Compound & Symmetry & Case & Functional & Remark & Result \\
\hline
isolated Ta atom on suspended single-layer h-BN containing a hexavacancy (one hexagonal ring removed) & - & - & rev-vdW-DF2 on r2SCAN+rVV10 geometries & the same calculation in r2SCAN+rVV10 missed its lab check & E$_{b}$ at the lowest-energy site, relative to the free atom (positive = bound) 8.03 eV; most favourable site energy, adatom on the perfect sheet taken as zero -7.37 eV \\
clean TiN(100) surface & - & reaction Ru(tmm)(CO)3 → Ru(tmm)(CO)2* + CO* (Ru(tmm)(CO)3 = tricarbonyl(trimethylenemethane)ruthenium) at a full inhibitor layer of butylphosphonic acid (bound by BuPO3H2 → PC4H10O3* + ½ H2; 5.6 per nm²), less one molecule per cell,, surface cell area 1.78 nm², p = 10 Pa & transition-state theory on r2SCAN+rVV10 & not checked against measurements; from a constrained structure, not a true saddle; with estimated vibrations & Arrhenius activation energy for reaction from the adsorbed state (250 °C) 3.80 eV; log10 of the prefactor of the reaction from the adsorbed state in s⁻¹ at 250 °C 11.3; log10 of the forward rate constant from the adsorbed state (s⁻¹) at 250 °C -25.3; log10 of the reaction probability at 250 °C -38.8 \\
S impurity in the Σ17 (410)/[001] symmetrical tilt grain boundary of fcc Cu & - & areal solute density 1/0.79 nm⁻² & RPBE & only its sign in r2SCAN was checked against measurements & solute-induced change in the work of separation per solute atom in the Rice-Wang model, solute staying where cleavage leaves it (negative = embrittling) -1.55 eV \\
In/Nb co-doped orthorhombic Pbcn Hf$_{0.5}$Zr$_{0.5}$O$_{2}$ with 12.5% In and 12.5% Nb on the cation sites & - & zero pressure, one Hf$_{12}$Zr$_{12}$In$_{4}$Nb$_{4}$O$_{64}$ SQS & r2SCAN+rVV10 & - & mean atomic charge of In from Bader analysis 2.03 e; mean atomic charge of Hf from Bader analysis 2.73 e; mean atomic charge of Zr from Bader analysis 2.70 e; mean atomic charge of Nb from Bader analysis 2.90 e; mean atomic charge of O from Bader analysis -1.33 e \\
monoclinic HfZrO$_{4}$ & Pc & point defect Si$_{Hf}$, polar orthorhombic phase, Hf and Zr in alternate (001) planes, charge 0, C1 symmetry, local vibrational mode: the 3rd highest of 3, mostly of atoms other than the defect's Si & r²SCAN & its lab check passed, but had no case like this; the structure may be metastable in r2SCAN & wave number within the harmonic approximation 852 cm^-1; harmonic wavenumber for ²⁸Si → ³⁰Si isotopic substitution at the Si atom of the defect 851 cm^-1 \\
amorphous In-Ga-Zn oxide (In:Ga:Zn = 3:2:1) & - & Zn atom (bonded to 4 O; 3.79 Å from the defect) at an O vacancy (charge +2; the missing O was bonded to 2 In and 1 Ga; nearest metals In at 2.2 Å, Ga at 2.3 Å, In at 2.6 Å, In at 3.0 Å and Ga at 3.4 Å) & r²SCAN & such values missed their lab check; a learned potential made the glass & ⁶⁷Zn NMR quadrupolar coupling parameter C_Q 21.1 MHz; electric-field-gradient (EFG) asymmetry η 0.34 \\
pristine Mo(110) & - & reaction [C4H4N]* + MoO2Cl2 → Cl* + [C4H4N]MoO2Cl* at a full inhibitor layer of pyrrole (bound by pyrrole → C4H4N* + ½ H2; 4.6 per nm²), in-plane cell area 1.54 nm² & optB88-vdW//r2SCAN+rVV10 & not checked against measurements; from a constrained structure, not a true saddle & E$_{TS}$ − E(separated reactants) 0.08 eV \\
cubic SiC & F$\bar{4}$3m & tensile axis ∥ [110], all other σ$_{ij}$ = 0 & PBEsol & the same calculation in r2SCAN missed its lab check & ideal tensile strength (ITS, first local maximum in true stress) 53.3 GPa \\
non-crystalline InGaZnO$_{4}$ & - & In atom (bonded to 5 O and 1 H; to 6 O without the defect; 1.90 Å from the defect) at an O vacancy holding two H (charge 0; as two H on metals; the missing O was bonded to 3 In and 1 Zn; nearest metals Zn at 1.9 Å, In at 2.2 Å, In at 2.2 Å, In at 2.3 Å and Zn at 3.0 Å) & LAK on r2SCAN geometries & such values missed their lab check, which had only other elements; a learned potential made the glass & ¹¹⁵In nuclear quadrupole coupling constant (C_Q) -139 MHz \\
Cl occupying a Co site at the coincidence-site-lattice Σ5 (310)[001] symmetric tilt boundary in fluorite CoSi$_{2}$ & - & most stable solute configuration, Γ = 1/0.89 atoms/nm² & r²SCAN & - & shortest Cl–Si interatomic distance involving the solute 2.31 Å; shortest Cl–Co interatomic distance involving the solute 2.32 Å; Bader charge of the Cl solute -0.75 e; Voronoi volume of the Cl solute 15.9 Å3 \\
non-crystalline Al$_{2}$O$_{3}$ bearing 7.2 fluorine atoms per nm² & - & etch step HCl(g) → Cl (on 1 Al) + H (on 1 O) (HCl splitting its H-Cl bond, starting over Al and O), A$_{cell}$ = 1.11 nm² & r2SCAN+rVV10 & one patch of a glass that a learned potential made; the surface is metastable, as it has a lower form; charges from the smooth valence density & Bader charge on the reacting O in the TS -1.57 e; Bader charge on the reacting Al in the TS 2.52 e; Bader charge on the reacting Cl in the TS -0.55 e; Bader charge on the reacting H in the TS 0.48 e \\
RuH$_{2}$(PF$_{3}$)$_{4}$* → RuH$_{2}$(PF$_{3}$)$_{3}$* + PF$_{3}$* step on ruthenium/silicon-terminated CsCl-type RuSi(110) & - & - & harmonic transition-state theory on r2SCAN+rVV10//rev-vdW-DF2 & the same calculation in rev-vdW-DF2 missed its lab check on barriers & lg(k$_{fwd}$/s⁻¹) at 200 °C 10.7; lg(k$_{fwd}$/s⁻¹) at 300 °C 11.1; lg(k$_{fwd}$/s⁻¹) at 400 °C 11.4; log10 k$_{b}$ (s⁻¹ per site, unit coverages) at 300 °C -8.5; log10 of the reactive sticking coefficient at 300 °C 0.0 \\
aqueous cleavage of the Si-O bond of Si(OH)2-O in the ring Si(OH)2O(SiH2O)3 (a cluster model of SiO2) by water (helped by H3PO4) & - & 3 additional explicit H₂O, etchant at 1 mol L⁻¹, associative reaction path & ωB97M-V/C-PCM//B3LYP-D4 & this method missed its lab check & Gibbs free energy of the reactant complex relative to the separated reactants at 25 °C 29.5 kJ mol⁻¹; Gibbs energy change from the separated reactants to the first intermediate (adduct) at 25 °C 105.3 kJ mol⁻¹; free energy of intermediate 2 (an adduct) with respect to the isolated reactants at 25 °C 96.7 kJ mol⁻¹; Gibbs free energy change from the isolated reactants to transition state 3 (silicon–oxygen bond scission) at 25 °C 98.9 kJ mol⁻¹; Gibbs free energy of the product complex relative to the separated reactants at 25 °C 23.1 kJ mol⁻¹ \\
EtNH2 adsorbed on hydroxylated monoclinic HfO2(-111), with 2.3 terminal OH and 2.3 bridging OH per nm² & - & adsorbed as the whole molecule, 0.76 per square nanometre & r2SCAN+rVV10 & - & Bader net charge on the adsorbed molecule or its fragments 0.07 e; adsorbate-induced shift of the vacuum level -0.51 eV \\
reaction Ni(tmeda)* → Ni(CH3N(CH3)CH2CHN(CH3)CH3)* + H* on Si-terminated NiSi2(111) & - & tmeda: tetramethylethylenediamine & harmonic transition-state theory on r2SCAN+rVV10//rev-vdW-DF2 & the same calculation in rev-vdW-DF2 missed its lab check on barriers & lg(k$_{fwd}$/s⁻¹) at 200 °C 1.2; lg(k$_{fwd}$/s⁻¹) at 300 °C 3.5; lg(k$_{fwd}$/s⁻¹) at 400 °C 5.2; log10 k$_{b}$ (s⁻¹ per site, unit coverages) at 300 °C 3.6 \\
breakup of the free negative ion ReOF$_{5}$⁻ into ReF$_{5}$ and O⁻ fragments & - & - & ωB97M-V//ωB97X-D3(BJ) & not checked against measurements; far from the other functionals & ΔE$_{diss}$(0 K) 7.79 eV \\